Computed values

Compound; Space group; Case; Functional; Remark; Result
Zr4Ru; I4/m; (110) surface plane, thickness t = 11.0 Å; DFT-PBEsol; -; electron work function 3.65 eV
MgCdHg3S5; R3m; -; PBEsol+D3; doubtful: it includes the strain energy of another functional's geometry; heat of formation -0.64 eV per atom
Sc2GaAlN4; Pm; Cd_Ga defect, 1 of 4 replaced; DFT-HSE06; -; "lattice parameter a 4.618 Å; lattice parameter b 3.325 Å; unit-cell edge length c 6.695 Å; ⟨dNN⟩ (dopant site, 4-fold coordination) 2.232 Å; relative change in mean atomic volume 2.462 %"
HfTa5W6; C2/m; neutral Ta vacancy (site 2 of 3), 24-atom cell; HSEsol; -; N(E) within ~0.4 eV of EF 0.768 states/eV per atom
ordered Ta0.75Nb0.25P; Pmm2; neutral v_P defect (site 2 of 4), 32-site supercell; DFT-r2SCAN; -; N(E) within ~0.4 eV of EF 0.273 states/eV per atom
Sb3Se2; R-3m; neutral Sb vacancy (3-fold site), 35-atom cell, Sb-rich; r2SCAN+D3(BJ)+SOC; doubtful: it includes the strain energy of another functional's geometry; E_f 0.67 eV
CaZnO2; P3_121; (10-10) surface plane, thickness t = 11.0 Å; r2SCAN+D3(BJ); -; IP 4.95 eV
ZrFe4Al8; I4/mmm; neutral v_Al defect (14-fold site), 26-site supercell; DFT-HSE06; -; "N(E) within ~0.4 eV of EF 0.338 states/eV per atom; spin polarization ratio near the Fermi energy -19.57 %; total magnetic moment per cell 17.43 μ_B; highest spin moment of any atom 2.632 μ_B"